Cd$_{2}$ZnPt$_{6}$Rh$_{3}$ in C2/m, no. 12 | MACE-MPA-0 (machine-learned potential) | bulk elastic modulus 204 GPa
TaW2B6 in R-3m, -1.5% uniaxial strain along [11-20], other dimensions held | r²SCAN | average nearest-neighbor distance 1.928 Å | shortest bond length from W to its first coordination sphere 2.312 Å | maximum first-shell W–neighbour separation r$_{max}$ 2.492 Å